[RPBE//r2SCAN+rVV10] (010) facet of YF3, reaction Y* + 3 F* + 3 HCl(g) → Y vacancy + YCl3(g) + 3 HF(g) at a top Y atom (originally bonded to 8 F), 1.66 nm² supercell (remark: r2SCAN+rVV10 missed its lab check on which materials etch): overall reaction energy per atom removed = 3.78 eV
[optB88-vdW//r2SCAN+rVV10] amorphous HfO2 with 6.7 OH per nm², reaction Hthd → thd* + H* (by O-H scission; Hthd = 2,2,6,6-tetramethyl-3,5-heptanedione (enol)), 2.39 nm² cell (remark: r2SCAN+rVV10 missed its lab check on barriers; a lower path may exist; an unconfirmed saddle; one patch of a glass that a learned potential made; other bonds change too): activation barrier (from the adsorbed state) = 0.00 eV, transition-state energy (relative to the separated reactants) = -1.72 eV
[PBE0-D3(BJ)//ωB97X-D3(BJ)] the gas-phase dissociative electron attachment e⁻ + SnO(OH) → SnO⁻ + OH (remark: not checked against measurements): thermochemical threshold energy at 0 K = 1.27 eV
[HSE06-D3(BJ)//r2SCAN+rVV10] Si(111) with a monolayer of H (one on each outermost Si atom), etch step (*Si)SiCl3 + H2O(g) → *SiH + SiCl3(OH)(g) (H2O breaking the last Si-Si back bond), cell area 1.15 nm² (remark: not checked against measurements): adsorption energy before reaction (negative if bound) = -0.19 eV, reaction energy (from the separated reactants to the separated products) = -0.29 eV, reaction energy (from the separated reactants to the adsorbed products, before desorption) = -0.69 eV, desorption energy of the gaseous product = 0.40 eV
[r2SCAN meta-GGA] reduced-density amorphous InGaZnO4 (ρ = 5.53 g cm⁻³), O atom (bonded to 2 Ga and 1 Zn; 3.79 Å from the defect) at interstitial H (charge -1; as a hydroxyl; nearest metals Zn at 2.5 Å, Zn at 2.5 Å, In at 2.6 Å, Ga at 2.7 Å and Ga at 2.9 Å) (remark: such values missed their lab check; a learned potential made the glass; metals trap two of the electrons, and in HSE06 such forms are almost never as stable as charge +1): quadrupole coupling C_Q of ¹⁷O = 6.25 MHz, field-gradient asymmetry η = 0.29
[r2SCAN+rVV10//rev-vdW-DF2] CH2NCH on the Ni/Si-terminated NiSi(010) surface (b < a < c setting) (remark: the same calculation in rev-vdW-DF2 missed its lab check): formation energy (against CH4(g), NH3(g) and H2(g)) = 2.00 eV
[rev-vdW-DF2//r2SCAN+rVV10] Au(111) with 3.4 Cl per nm² on its terrace, etch step *AuCl + *Cl → AuCl2(g) (the Au is an adatom, and takes Cl from the terrace), 1.16 nm² cell (remark: not checked against measurements; its electronic state is in doubt; the open-shell product is less sure; the saddle may be that of another motion): overall barrier (largest rise from any state to a later one, desorption included) = 2.39 eV
[RPBE//rev-vdW-DF2] SiH2F adsorbed on the Ir (211) facet (remark: the same calculation in rev-vdW-DF2 missed its lab check; a pose with a barely broken bond is lower; some starts fell apart, so it may be short-lived): formation energy (against HF(g), SiH4(g) and H2(g)) = -1.91 eV